Computed values

Within PBEsol, ordered Ba₁.₅Sr₀.₅SiS₄ (C2) is found to have a min. optical phonon freq. at Γ (imag. as negative) of 47.57 cm⁻¹, an average ε∞ of 4.896 and a directionally averaged long-wavelength refractive index of 2.213.
ScZn₂ (P6̄2m) was studied in HSEsol, where its DOS near EF (about ±0.4 eV) equals 0.378 states/eV per atom.
Within DD-r2SCANH, fergusonite LuNbO₄ (C2/c) is found to have a theoretical min. direct gap of 6.116 eV.
Within optB88-vdW, TaNb₂V₂N₅ (P3m1) is found to have a theoretical band gap of 0.00 eV.
Within HSE06, ordered NbAs₀.₂₅P₀.₇₅ (C2) is found to have an E_form of -1.10 eV/atom.
Within PBEsol, Mg₂Nb₂Ti (I4/mmm) (at the lattice parameters of Mg₂Hf₂Ti) (remark: without LO-TO splitting) is found to have a highest optical phonon frequency at Γ of 250 cm⁻¹.
Within LDA, Li2Ni3Si (R-3m) is found to have an average volume per atom of 11.6 Å3/atom.
Within AM05, AgLa (Pm3̄m) is found to have a DOS near EF (about ±0.2 eV) of 1.115 states/eV per atom and an average electron speed at the Fermi level of 4.486 10⁵ m/s.
Within r2SCAN+SOC, Sn₃Pb₃S₂Se₄ (C2) (+0.5% equibiaxial strain in (010)) is found to have a strain-induced change in total energy of 0.409 meV atom⁻¹ and a mean in-plane normal stress in the tension-positive convention of 0.461 GPa.
YCuOTe (P4/nmm) was studied in r2SCAN, where its average volume per atom equals 18.6 Å3/atom.
Within TM, NbRuRhCu (Pmmm) is found to have an average volume per atom of 13.9 Å3/atom.
Ag₂Na₃H₅ (C2/m) was studied in PBEsol (remark: doubtful: two programs disagree under PBEsol), where its average volume per atom equals 16.7 Å3/atom.
Within PET-OMat-S (machine-learned potential), TiIrCo₂ (P4/mmm) is found to have an average volume per atom of 12.5 Å3/atom.
Within PBEsol, ordered Zr₀.₂₅Ti₀.₇₅TaSi (Amm2) (remark: doubtful: it relaxed to a cell whose proportions differ from the given one's by over 8%) is found to have a DOS near EF (about ±0.4 eV) of 0.581 states/eV per atom, a max. Γ phonon freq. (computed cell) of 409.5 cm⁻¹ and a ZrTaSi–TiTaSi mixing energy (I4/mmm endmembers as reference) of 14.26 meV atom⁻¹.
Within HSE06, Fe₂Zn₂OTe₃ (C222) (remark: doubtful: it relaxed to a cell whose proportions differ from the given one's by over 8%) is found to have a largest local spin magnetic moment μ_spin of 3.539 μB.
La6Sb2Bi3As (C2) was studied in r2SCAN+SOC, where its DOS near EF (about ±0.4 eV) equals 0.172 states/eV per atom.
Within HISS+SOC, NaAg₄Cl₅ (I4/mmm) (+1.5% uniaxial deformation along [001]) is found to have a theoretical min. direct gap of 4.660 eV, a strain-induced change in total energy of 0.561 meV atom⁻¹ and a σ (uniaxial, tension positive) of 0.531 GPa.
Within PBEsol+DMFT, ordered Ti₂CoAl₁.₅Ga₁.₅ (I4/mmm) is found to have a max. long-lived d moment (PM state) of 0.284 μB, a largest instantaneous d-electron local moment of 1.653 μB and an effective mass enhancement of 1.436.
Within r2SCAN+D4, KMgPCl₆ (P312) (+1.2% equibiaxial strain in (101̄0)) is found to have an average ε∞ of 3.066 and a directionally averaged long-wavelength refractive index of 1.751.
HgP2 (P63/mmc) (at 2 GPa) was studied in rVV10, where its min. optical phonon freq. at Γ (imag. as negative) equals 17.14 cm⁻¹.
NaInRuH₆ (P312) was studied in r2SCAN (remark: doubtful), where its hole conductivity effective mass (directional harmonic mean) equals 4.471 m_0.
CaScAu₂Pb₂ (P3̄m1) was studied in PBEsol (remark: doubtful: it relaxed to a cell whose proportions differ from the given one's by over 8%; without LO-TO splitting), where its highest optical phonon frequency at Γ equals 204 cm⁻¹.
Zn₃AlO₄ (I4̄2m) was studied in PBEsol, where its DOS near EF (about ±0.2 eV) equals 0.103 states/eV per atom.
ZrIr₂Co (C2/m) was studied in MS-B86bl, where its DOS near EF (about ±0.4 eV) equals 0.811 states/eV per atom.